aluminium monoxycarbide in P4̄m2 by DFT-r2SCAN -> direction-averaged hole mass mh (harmonic mean) 0.698 m₀, E − E(R3̄m) 19.03 meV atom⁻¹
Au₂TlBiCl₆ in R3̄ by DFT-PBEsol -> direction-averaged hole mass mh (harmonic mean) 1.748 m₀, highest phonon frequency at q = 0 for the cell used in the calculation 266.3 cm⁻¹
Mg2SnGeO6 in R3 by r2SCAN+D3(BJ) -> direction-averaged hole mass mh (harmonic mean) 1.875 m₀
Rb₅AuO₂Te in P4/mmm by WC (remark: doubtful) -> direction-averaged hole mass mh (harmonic mean) 2.102 m₀
SnBrI₃ in P2₁ by DFT (LDA) -> direction-averaged hole mass mh (harmonic mean) 1.101 m₀, GH 2.72 GPa, aggregate Young's modulus Y (VRH) 7.31 GPa, VRH Poisson's ratio 0.343
SrMgTl₂Cl₆ in R3̄ by DFT-PBEsol -> direction-averaged hole mass mh (harmonic mean) 2.465 m₀, GH 8.57 GPa, aggregate Young's modulus Y (VRH) 23.10 GPa, c11 43.41 GPa, c12 25.73 GPa
RbClF₂ in R3̄m by DFT (LDA) (remark: doubtful) -> direction-averaged hole mass mh (harmonic mean) 3.623 m₀
YSc₂Al₃N₆ in P3̄m1 by r2SCAN+rVV10 -> direction-averaged hole mass mh (harmonic mean) 0.447 m₀
Na2YAgI2Br4 in P1 by DFT-PBEsol -> direction-averaged hole mass mh (harmonic mean) 1.098 m₀, GH 5.91 GPa, aggregate Young's modulus Y (VRH) 15.84 GPa, highest phonon frequency at q = 0 for the cell used in the calculation 201.8 cm⁻¹, VRH Poisson's ratio 0.341, longitudinal sound speed in the polycrystalline material 2.422 km/s
NaRhSSe in R3m by DFT (LDA) -> direction-averaged hole mass mh (harmonic mean) 1.461 m₀
LiAg₃Ge₂O₆ in P2₁ by DFT-r2SCAN (remark: doubtful) -> direction-averaged hole mass mh (harmonic mean) 2.372 m₀
Ca₂PN₃ in Cmc2₁ by vdW-DF3-opt2 -> direction-averaged hole mass mh (harmonic mean) 1.793 m₀
ScAgZrS₄ in Imma by r2SCAN+rVV10 -> direction-averaged hole mass mh (harmonic mean) 0.403 m₀
Hg3Zn3Se3STe2 in Cm by r2SCAN+D3(BJ) -> direction-averaged hole mass mh (harmonic mean) 0.138 m₀, energy relative to the composition-weighted average of Hg₃Zn₃Se₄Te₂ and Hg₃Zn₃S₄Te₂ in their Cm forms -3.886 meV atom⁻¹
Al8As5Sb3 in R3m by optB88-vdW -> direction-averaged hole mass mh (harmonic mean) 0.289 m₀
Al₆PAs₄Sb in P3m1 by DFT-r2SCAN -> direction-averaged hole mass mh (harmonic mean) 0.298 m₀
BeCdSe₂ in I4̄2d by r2SCAN+D4 -> direction-averaged hole mass mh (harmonic mean) 0.407 m₀
Rb₂YBiTe₄ in P2/m by DFT-r2SCAN (remark: doubtful) -> direction-averaged hole mass mh (harmonic mean) 0.625 m₀
Mg2ZrO4 in Imma by AM05 (remark: doubtful) -> direction-averaged hole mass mh (harmonic mean) 1.771 m₀
YGaF6 in R-3 by DFT-PBEsol (remark: doubtful) -> direction-averaged hole mass mh (harmonic mean) 4.828 m₀
NaBiSe₂ in R3m by DFT (LDA) -> direction-averaged hole mass mh (harmonic mean) 0.751 m₀
Mg₂CdZnTe₄ in R3m by DFT-PBEsol -> direction-averaged hole mass mh (harmonic mean) 0.280 m₀, GH 14.00 GPa, aggregate Young's modulus Y (VRH) 37.61 GPa, c11 61.77 GPa, c12 29.78 GPa
KBC in P63/mmc by DFT-r2SCAN -> direction-averaged hole mass mh (harmonic mean) 0.528 m₀
NiC2N2Se2 in C2/m by AM05+U+SOC -> direction-averaged hole mass mh (harmonic mean) 0.715 m₀, maximum local spin moment 1.565 μ_B, maximum on-site orbital magnetic moment (absolute value) 0.180 μ_B